HfTi2Se6 (space group P-31m, No. 162), atomically thin sheet, 2-layer by rVV10 -> density of states within about 0.2 eV of the Fermi energy 0.272 states/eV per atom
Ti3MoRh2 (space group P4/mmm, No. 123), (110)-oriented surface, film thickness 8.8 Å by PBEsol -> density of states within about 0.2 eV of the Fermi energy 0.928 states/eV per atom